{"formula": "ordered Ge0.5Si0.5S2", "sg": "I-4, No. 82", "xc": "r²SCAN", "remark": "doubtful: two programs disagree under PBEsol", "isotropically averaged linear thermal expansion coefficient (TEC) at room temperature [ppm/°C]": 10.59}
{"formula": "NiAs-type TiS", "case": "shear strain of +1.5% between the [11-20] and [1-100] directions", "xc": "r²SCAN", "remark": "without LO-TO splitting", "highest-frequency Γ mode without LO–TO splitting [cm-1]": 346}
{"formula": "Eu2HfZrP4", "sg": "P2/m, No. 10", "xc": "MACE-MPA-0 (machine-learned potential)", "remark": "not the ground state", "ΔHf [eV per atom]": -1.3}
{"formula": "Al8PAs3Sb4", "sg": "R3m, No. 160", "xc": "r²SCAN", "remark": "doubtful", "CBM effective mass [m₀]": 0.38}
{"formula": "Ag3BiS4", "sg": "C2/m, No. 12", "case": "in the Ag3BiSe4 lattice", "xc": "TASK", "density of states N(E) averaged over approximately EF ± 0.2 eV [states/eV per atom]": 0.346}
{"formula": "CuAg", "sg": "P-6m2, No. 187", "xc": "PET-OMAD-S (machine-learned potential)", "ΔHf [eV per atom]": 0.1}
{"formula": "Pb6SSe4Te", "sg": "P3m1, No. 156", "xc": "r²SCAN", "remark": "without LO-TO splitting", "highest-frequency Γ mode without LO–TO splitting [cm-1]": 205}
{"formula": "CaMgSe2", "sg": "P4/mmm, No. 123", "xc": "GGA-PBEsol", "ΔHf [eV per atom]": -1.6}
{"formula": "R-Nb2O5", "case": "-1% strain applied along the [010] axis", "xc": "LDA", "calculated direct band gap [eV]": 2.610, "observed": "unstrained Nb2O5 (orthorhombic, Pbam): band gap = 3.5 eV"}
{"formula": "Cd2Mg5O7", "sg": "R3m, No. 160", "xc": "GGA-PBEsol", "wavenumber of the lowest-lying optical phonon at the Brillouin zone centre (negative if imaginary) [cm-1]": 33.07}
{"formula": "BaNaAuF6", "sg": "C2, No. 5", "xc": "SevenNet-0 (machine-learned potential)", "ΔHf [eV per atom]": -2.3}
{"formula": "BeZn4Se2Te3", "sg": "Cm, No. 8", "case": "P = 3 GPa", "xc": "GGA-PBEsol", "cell volume per atom [Å³/atom]": 23}
{"formula": "GaPV2O8", "sg": "C2/m", "xc": "HSE", "calculated band gap Eg [eV]": 2.1}
{"formula": "In2Al4P5As", "sg": "P3m1, No. 156", "xc": "mTASK", "directional harmonic mean hole mass ⟨1/mh*⟩⁻¹ [m₀]": 0.366}
{"formula": "MgInAlTe4", "sg": "I-4, No. 82", "case": "-2% strain applied along the [100] axis", "xc": "PBE0-1/3", "calculated band gap Eg [eV]": 3.3}
{"formula": "SnGeSTe", "sg": "Cm", "xc": "SevenNet-0 (machine-learned potential)", "remark": "doubtful: it relaxed to a cell whose proportions differ from the given one's by over 8%; without LO-TO splitting", "highest-frequency Γ mode without LO–TO splitting [cm-1]": 239}